Relaxed structures from a DFT study of Ni on Ga's site at the As core of the 30° Shockley partial in GaAs (F-43m)

They can include metastable forms and reference structures, such as a clean host or a free molecule. Learned potentials proposed many of the starting structures, and made any amorphous part.

The defect in the dipole's cell (As288Ga287Ni, charge -1, net moment 2 μB), relaxed in r2SCAN:
576
Lattice="21.4436 -19.6645 0.9696 20.3312 19.6645 -0.8532 0 0 16.0337" pbc="T T T"
As 12.493 9.405 -0.36
Ga 28.723 10.235 -0.286
As 17.195 6.134 -0.184
As 24.152 6.124 -0.152
Ga 19.515 6.943 -0.151
Ga 26.458 6.941 -0.205
As 19.49 9.396 -0.162
As 26.428 9.392 -0.208
Ga 14.827 10.215 -0.233
Ga 21.807 10.212 -0.156
As 14.856 12.676 -0.205
As 21.912 2.852 -0.072
Ga 17.255 3.682 -0.119
Ga 24.217 3.672 -0.098
As 21.811 12.666 -0.12
Ga 17.188 13.488 -0.13
Ga 24.122 13.49 -0.146
As 24.151 15.94 -0.07
Ga 15.211 0.414 0.045
Ga 22.024 0.399 0.044
As 17.255 15.944 -0.044
Ga 19.588 16.778 -0.016
As 12.97 -0.454 0.121
Ga 26.861 -2.859 0.237
Ga 12.979 -2.912 0.275
As 29.295 -6.94 0.403
As 31.643 -3.586 0.395
Ga 10.727 -6.287 0.467
Ga 31.623 -6.069 0.496
As 10.749 -3.881 0.467
As 8.391 -6.998 0.598
Ga 6.11 -2.853 0.72
Ga 34 -2.807 0.862
As 6.239 -0.408 0.962
Ga 3.982 0.417 0.997
As 41.228 -0.424 1.105
Ga 38.939 0.411 1.163
As 4.239 2.87 1.218
As 34.163 -0.365 1.281
Ga 6.62 3.619 1.334
As 6.647 6.103 1.389
Ga 34.49 3.749 1.506
As 34.527 6.191 1.536
Ga 8.979 6.917 1.564
Ga 11.326 10.25 1.619
As 9.517 -0.545 1.688
As 11.417 2.802 1.691
As 32.19 2.996 1.675
As 13.686 6.129 1.721
Ga 29.909 7.001 1.672
As 29.891 9.44 1.694
Ga 13.726 3.67 1.797
Ga 27.679 3.681 1.85
As 27.622 6.137 1.791
Ga 16.012 6.944 1.805
As 16 9.401 1.785
As 22.964 9.393 1.844
Ga 18.325 10.214 1.839
Ga 25.273 10.212 1.805
As 25.27 12.662 1.838
As 18.431 2.858 1.909
As 25.382 2.856 1.91
Ga 20.743 3.672 1.92
As 20.68 6.125 1.862
Ga 22.992 6.94 1.853
As 18.342 12.67 1.876
Ga 20.662 13.491 1.895
As 23.218 -0.42 2.047
As 30.043 -0.408 1.954
Ga 11.731 0.373 2.043
Ga 25.519 0.403 2.008
As 20.715 15.945 1.98
Ga 23.032 16.783 1.963
As 16.273 -0.413 2.108
Ga 18.57 0.408 2.067
As 18.733 -16.789 2.211
Ga 21.049 -15.962 2.181
As 21.043 -3.686 2.188
Ga 16.403 -2.866 2.211
Ga 23.355 -2.872 2.191
As 21.111 -13.505 2.254
Ga 16.5 -12.669 2.313
Ga 23.434 -12.691 2.268
As 16.503 -10.218 2.334
As 23.453 -10.232 2.292
Ga 18.813 -9.406 2.291
Ga 25.779 -9.42 2.337
As 18.789 -6.953 2.272
As 25.769 -6.961 2.308
Ga 14.153 -6.151 2.347
Ga 21.102 -6.139 2.257
As 14.111 -3.699 2.298
As 28.052 -3.68 2.285
Ga 30.373 -2.821 2.321
Ga 28.094 -6.137 2.379
Ga 9.542 -2.93 2.377
Ga 32.17 0.656 2.377
As 30.449 -10.266 2.486
Ga 11.875 -9.432 2.465
As 11.859 -6.99 2.49
As 32.793 -6.936 2.536
Ga 7.238 -6.171 2.617
As 7.25 -3.734 2.671
Ga 35.135 -6.15 2.758
As 35.191 -3.692 2.844
Ni 7.605 0.285 2.82
Ga 37.548 -2.89 2.939
As 2.844 -0.421 2.987
Ga 0.562 0.418 3.039
As 37.791 -0.436 3.149
Ga 35.509 0.367 3.246
As 7.784 2.663 3.3
As 35.618 2.857 3.461
Ga 10.101 3.551 3.602
As 10.157 6.051 3.594
Ga 33.38 6.993 3.56
As 12.491 9.4 3.65
Ga 31.084 3.849 3.69
As 31.05 6.264 3.679
Ga 12.48 6.92 3.698
Ga 28.737 10.234 3.718
As 14.921 2.855 3.843
As 28.841 2.863 3.842
As 17.188 6.125 3.826
Ga 26.465 6.953 3.8
As 19.491 9.395 3.845
As 26.434 9.404 3.798
Ga 14.823 10.217 3.777
As 14.846 12.681 3.807
As 21.917 2.854 3.933
Ga 17.246 3.67 3.893
Ga 24.219 3.672 3.908
As 24.16 6.127 3.854
Ga 19.51 6.94 3.858
Ga 21.809 10.215 3.852
As 21.821 12.672 3.886
Ga 17.179 13.489 3.883
Ga 24.136 13.502 3.857
As 24.193 15.958 3.933
Ga 22.059 0.403 4.041
Ga 28.913 0.381 3.979
As 17.235 15.944 3.976
Ga 19.565 16.777 3.997
As 19.765 -0.417 4.061
As 26.627 -0.422 4.056
Ga 15.039 0.409 4.077
As 22.19 -16.784 4.178
Ga 17.581 -15.965 4.233
Ga 24.527 -15.965 4.194
As 17.575 -3.689 4.212
As 24.531 -3.694 4.219
Ga 19.877 -2.869 4.182
As 12.716 -0.433 4.177
As 17.642 -13.505 4.299
As 24.591 -13.505 4.274
Ga 19.954 -12.686 4.266
Ga 26.928 -12.698 4.338
As 19.967 -10.228 4.292
Ga 15.35 -9.409 4.349
Ga 22.285 -9.414 4.291
As 15.327 -6.961 4.335
As 22.267 -6.958 4.271
Ga 17.63 -6.141 4.277
Ga 24.588 -6.148 4.296
Ga 12.929 -2.878 4.291
Ga 26.849 -2.867 4.253
As 13.05 -10.237 4.435
As 26.953 -10.232 4.354
As 29.299 -6.936 4.409
As 31.66 -3.584 4.4
Ga 29.286 -9.412 4.461
Ga 10.665 -6.118 4.476
Ga 31.629 -6.068 4.501
As 10.621 -3.639 4.471
As 8.383 -6.984 4.601
Ga 6.171 -2.824 4.717
As 6.409 -0.359 4.764
Ga 34.041 -2.845 4.855
Ga 32.256 0.651 4.86
Ga 4.095 0.414 4.966
As 41.156 -0.423 5.132
Ga 38.87 0.414 5.205
As 4.255 2.876 5.216
Ga 6.627 3.657 5.233
As 34.379 -0.43 5.276
As 6.648 6.126 5.374
Ga 34.512 3.754 5.485
As 34.536 6.194 5.543
As 32.228 2.976 5.638
Ga 8.984 6.921 5.554
Ga 11.326 10.253 5.625
As 11.374 2.787 5.704
As 13.673 6.111 5.733
Ga 29.903 7.009 5.709
As 29.89 9.446 5.712
Ga 13.708 3.645 5.812
Ga 27.67 3.685 5.828
As 27.617 6.141 5.798
Ga 16.004 6.934 5.813
As 15.996 9.393 5.791
Ga 18.323 10.208 5.846
Ga 25.271 10.204 5.814
As 25.259 12.653 5.849
As 30.243 -0.351 5.948
As 18.436 2.857 5.914
As 25.375 2.856 5.919
Ga 20.747 3.671 5.926
As 20.681 6.124 5.868
Ga 22.993 6.937 5.858
As 22.962 9.389 5.851
As 18.343 12.664 5.88
Ga 20.664 13.489 5.898
Ga 18.587 0.407 6.036
Ga 25.482 0.402 6.047
As 20.719 15.944 5.977
Ga 23.036 16.786 5.951
As 16.295 -0.42 6.05
As 23.193 -0.424 6.073
As 18.718 -16.787 6.224
Ga 21.037 -15.959 6.191
As 21.04 -3.688 6.202
Ga 16.406 -2.871 6.204
Ga 23.351 -2.874 6.203
As 21.105 -13.502 6.264
Ga 16.506 -12.666 6.318
Ga 23.428 -12.682 6.274
As 16.505 -10.216 6.345
As 23.453 -10.224 6.3
Ga 18.814 -9.405 6.302
Ga 25.781 -9.413 6.346
As 18.788 -6.953 6.285
As 25.777 -6.952 6.316
Ga 14.159 -6.158 6.34
Ga 21.1 -6.141 6.269
As 14.115 -3.707 6.274
As 28.076 -3.66 6.289
Ga 30.401 -2.784 6.319
Ga 11.607 0.387 6.255
Ga 11.876 -9.435 6.436
As 11.861 -6.994 6.425
Ga 28.105 -6.123 6.385
As 30.451 -10.263 6.491
As 32.79 -6.934 6.547
Ga 7.226 -6.192 6.626
Ga 9.52 -2.994 6.608
As 7.219 -3.752 6.701
Ga 35.13 -6.147 6.778
As 35.176 -3.688 6.88
As 2.858 -0.414 6.931
Ga 7.306 0.428 6.925
Ga 37.527 -2.877 6.96
Ga 0.576 0.42 7.004
As 9.493 -0.603 7.242
As 37.707 -0.417 7.205
Ga 35.413 0.444 7.336
As 7.75 2.847 7.298
As 35.601 2.903 7.482
Ga 10.136 3.591 7.628
As 10.152 6.076 7.605
Ga 33.373 6.997 7.565
Ga 31.086 3.73 7.675
As 31.07 6.183 7.677
Ga 12.482 6.929 7.707
As 12.493 9.405 7.657
Ga 28.723 10.233 7.727
As 14.944 2.852 7.848
As 28.814 2.886 7.839
As 17.194 6.132 7.832
Ga 26.457 6.94 7.811
As 26.427 9.391 7.807
Ga 14.827 10.214 7.784
As 14.855 12.675 7.812
Ga 29 0.441 7.913
As 21.913 2.851 7.944
Ga 17.256 3.68 7.897
Ga 24.217 3.671 7.918
As 24.151 6.123 7.865
Ga 19.514 6.941 7.865
As 19.489 9.395 7.854
Ga 21.806 10.21 7.86
As 21.807 12.663 7.896
Ga 17.188 13.488 7.886
Ga 24.117 13.483 7.867
As 24.139 15.935 7.942
As 26.7 -0.41 8.033
As 17.252 15.943 7.973
Ga 19.584 16.778 8
As 12.96 -0.457 8.141
As 19.723 -0.416 8.076
Ga 15.205 0.412 8.061
Ga 22.024 0.398 8.06
As 22.193 -16.783 8.179
Ga 17.581 -15.959 8.249
Ga 24.527 -15.957 8.185
As 17.56 -3.686 8.222
As 24.542 -3.686 8.225
Ga 19.864 -2.868 8.192
As 17.641 -13.501 8.311
As 24.589 -13.5 8.276
Ga 19.954 -12.684 8.277
Ga 26.927 -12.703 8.338
As 19.971 -10.227 8.302
Ga 22.288 -9.412 8.301
As 15.313 -6.959 8.346
As 22.273 -6.956 8.279
Ga 17.619 -6.139 8.286
Ga 24.594 -6.142 8.303
Ga 12.984 -2.916 8.294
Ga 26.861 -2.859 8.253
As 13.029 -10.218 8.441
As 26.953 -10.235 8.362
Ga 15.339 -9.41 8.358
As 29.295 -6.938 8.419
As 31.643 -3.585 8.412
Ga 29.285 -9.414 8.468
Ga 10.729 -6.298 8.478
Ga 31.623 -6.068 8.512
As 10.753 -3.891 8.476
As 8.39 -6.999 8.605
Ga 6.103 -2.894 8.733
Ga 34.001 -2.807 8.879
As 6.137 -0.424 8.886
Ga 3.899 0.439 8.996
As 41.217 -0.423 9.126
Ga 38.932 0.412 9.183
As 4.22 2.884 9.229
As 34.165 -0.364 9.299
Ga 6.586 3.681 9.292
As 6.637 6.141 9.395
Ga 34.49 3.749 9.523
As 34.527 6.192 9.552
Ga 8.982 6.925 9.574
Ga 11.327 10.253 9.635
As 11.425 2.808 9.697
As 32.19 2.996 9.692
As 13.687 6.129 9.737
Ga 29.908 7 9.687
As 29.891 9.439 9.708
As 9.574 -0.619 9.771
Ga 13.739 3.671 9.812
As 27.622 6.136 9.807
Ga 16.014 6.944 9.822
As 16 9.401 9.802
Ga 25.272 10.205 9.821
As 18.432 2.857 9.925
As 25.382 2.856 9.927
Ga 20.744 3.671 9.936
Ga 27.679 3.68 9.867
As 20.68 6.123 9.878
Ga 22.992 6.938 9.87
As 22.962 9.39 9.86
Ga 18.326 10.214 9.856
As 18.341 12.67 9.893
As 25.265 12.655 9.852
Ga 20.661 13.489 9.912
As 30.043 -0.408 9.972
Ga 25.519 0.403 10.025
As 20.711 15.943 9.996
Ga 23.029 16.776 9.978
As 16.277 -0.416 10.12
As 23.219 -0.421 10.063
Ga 11.76 0.392 10.078
Ga 18.573 0.408 10.08
As 18.73 -16.788 10.229
Ga 21.045 -15.959 10.197
As 21.043 -3.687 10.205
Ga 16.408 -2.869 10.227
Ga 23.356 -2.873 10.208
As 21.108 -13.503 10.272
Ga 16.501 -12.669 10.33
Ga 23.43 -12.687 10.285
As 23.451 -10.229 10.31
Ga 18.813 -9.407 10.308
As 18.79 -6.954 10.288
As 25.769 -6.96 10.325
Ga 21.102 -6.14 10.274
As 14.117 -3.705 10.312
As 28.052 -3.68 10.302
Ga 30.373 -2.821 10.338
As 16.503 -10.219 10.35
Ga 25.778 -9.419 10.354
Ga 14.156 -6.157 10.362
Ga 28.094 -6.137 10.396
Ga 9.555 -3.007 10.411
Ga 32.171 0.656 10.394
As 30.449 -10.261 10.502
Ga 11.877 -9.439 10.478
As 11.863 -6.999 10.502
As 32.793 -6.934 10.553
Ga 7.237 -6.196 10.629
As 7.251 -3.755 10.683
Ga 35.135 -6.15 10.775
Ga 7.487 0.411 10.772
As 35.191 -3.691 10.862
Ga 37.549 -2.889 10.957
As 2.829 -0.425 11.005
Ga 0.549 0.419 11.061
As 37.792 -0.436 11.172
Ga 35.509 0.367 11.266
As 7.796 2.824 11.29
As 35.617 2.858 11.479
Ga 10.171 3.581 11.629
As 10.163 6.069 11.612
Ga 33.379 6.992 11.577
Ga 31.084 3.85 11.707
As 31.05 6.265 11.696
Ga 12.49 6.929 11.716
As 12.494 9.405 11.667
Ga 28.737 10.228 11.734
As 17.189 6.126 11.842
Ga 26.465 6.951 11.817
As 26.433 9.401 11.815
Ga 14.826 10.22 11.794
As 14.848 12.683 11.824
As 14.927 2.854 11.86
As 21.917 2.854 11.95
As 28.841 2.862 11.859
Ga 17.251 3.671 11.909
Ga 24.219 3.672 11.925
As 24.159 6.125 11.871
Ga 19.511 6.939 11.875
As 19.49 9.394 11.862
Ga 21.808 10.212 11.869
As 21.819 12.668 11.903
Ga 17.181 13.489 11.901
Ga 24.133 13.49 11.876
As 24.184 15.946 11.949
Ga 28.913 0.381 11.996
As 17.237 15.945 11.994
Ga 19.567 16.776 12.016
As 19.766 -0.418 12.076
As 26.627 -0.422 12.073
Ga 15.058 0.409 12.094
Ga 22.06 0.402 12.057
As 22.187 -16.784 12.196
Ga 24.52 -15.958 12.212
As 17.577 -3.69 12.229
As 24.531 -3.695 12.237
Ga 19.878 -2.87 12.199
As 12.74 -0.438 12.195
Ga 17.581 -15.964 12.252
As 17.641 -13.505 12.318
As 24.587 -13.501 12.293
Ga 19.954 -12.686 12.286
As 19.967 -10.228 12.311
Ga 22.285 -9.414 12.311
As 22.267 -6.958 12.289
Ga 17.631 -6.142 12.294
Ga 24.588 -6.149 12.315
Ga 12.941 -2.886 12.305
Ga 26.848 -2.867 12.27
Ga 26.921 -12.692 12.36
As 26.952 -10.228 12.374
Ga 15.35 -9.411 12.366
As 15.328 -6.963 12.353
As 29.299 -6.935 12.427
As 31.66 -3.583 12.417
As 13.049 -10.237 12.453
Ga 29.287 -9.411 12.48
Ga 10.674 -6.144 12.494
Ga 31.629 -6.067 12.518
As 10.641 -3.671 12.497
As 8.385 -6.991 12.619
Ga 6.173 -2.899 12.739
As 6.412 -0.44 12.841
Ga 34.041 -2.844 12.873
Ga 32.255 0.652 12.878
Ga 4.093 0.409 12.967
As 41.163 -0.424 13.161
Ga 38.874 0.414 13.228
As 4.255 2.868 13.23
As 34.378 -0.43 13.295
Ga 6.609 3.663 13.304
As 6.65 6.129 13.394
Ga 34.511 3.754 13.503
As 34.535 6.195 13.561
Ga 8.989 6.922 13.581
Ga 11.327 10.254 13.643
As 11.388 2.787 13.73
As 32.228 2.977 13.655
Ga 29.903 7.01 13.727
As 29.889 9.446 13.731
Ga 13.72 3.649 13.83
Ga 27.67 3.685 13.845
As 13.677 6.114 13.751
As 27.617 6.141 13.816
Ga 16.007 6.936 13.83
As 15.998 9.396 13.808
Ga 25.271 10.203 13.832
As 18.437 2.858 13.932
As 25.375 2.856 13.936
Ga 20.747 3.671 13.943
As 20.682 6.124 13.885
Ga 22.994 6.937 13.875
As 22.961 9.389 13.868
Ga 18.325 10.209 13.863
As 18.346 12.666 13.897
As 25.26 12.65 13.869
Ga 20.667 13.489 13.917
As 30.242 -0.351 13.965
As 20.724 15.944 13.995
Ga 23.044 16.783 13.976
As 16.304 -0.42 14.07
As 23.192 -0.423 14.091
Ga 18.593 0.408 14.053
Ga 25.481 0.402 14.064
As 18.72 -16.787 14.242
Ga 21.039 -15.96 14.213
As 21.039 -3.687 14.22
Ga 16.409 -2.872 14.221
Ga 23.35 -2.874 14.221
As 21.106 -13.503 14.283
Ga 16.506 -12.665 14.337
Ga 23.429 -12.684 14.298
As 23.453 -10.226 14.319
Ga 18.813 -9.405 14.32
As 18.788 -6.952 14.303
As 25.778 -6.954 14.335
Ga 21.1 -6.14 14.287
As 14.119 -3.709 14.293
As 28.075 -3.661 14.306
Ga 30.401 -2.784 14.337
Ga 11.626 0.379 14.26
As 16.504 -10.216 14.364
Ga 25.782 -9.416 14.369
Ga 14.16 -6.159 14.357
Ga 28.105 -6.124 14.403
As 30.452 -10.263 14.509
Ga 11.876 -9.438 14.457
As 11.863 -6.997 14.451
As 32.79 -6.933 14.564
Ga 9.527 -3.009 14.615
Ga 7.23 -6.203 14.65
As 7.227 -3.768 14.733
Ga 35.13 -6.147 14.795
As 35.176 -3.688 14.897
Ga 37.529 -2.878 14.978
As 2.9 -0.42 14.959
Ga 0.607 0.416 15.025
Ga 7.344 0.405 14.989
As 9.531 -0.621 15.204
As 37.707 -0.418 15.224
As 7.761 2.831 15.327
Ga 35.413 0.445 15.354
As 35.601 2.903 15.499
As 10.154 6.073 15.626
Ga 33.372 6.998 15.584
Ga 10.145 3.586 15.656
Ga 31.085 3.731 15.693
As 31.07 6.184 15.695
Ga 12.482 6.93 15.725
Ga 28.999 0.441 15.93
As 14.944 2.854 15.869
As 28.813 2.886 15.857
As 26.699 -0.41 16.05
As 19.722 -0.415 16.096
As 22.202 -16.787 16.197
Ga 24.539 -15.969 16.219
As 17.559 -3.684 16.241
As 24.541 -3.686 16.243
Ga 19.864 -2.867 16.209
Ga 17.582 -15.959 16.267
As 17.641 -13.501 16.328
As 24.595 -13.51 16.295
Ga 19.953 -12.684 16.296
As 19.971 -10.227 16.319
Ga 22.288 -9.412 16.32
As 22.273 -6.955 16.296
Ga 17.618 -6.138 16.304
Ga 24.594 -6.142 16.321
Ga 26.935 -12.719 16.374
As 26.956 -10.246 16.383
Ga 15.338 -9.408 16.376
As 15.311 -6.957 16.365
As 13.028 -10.217 16.462
Ga 29.285 -9.417 16.488
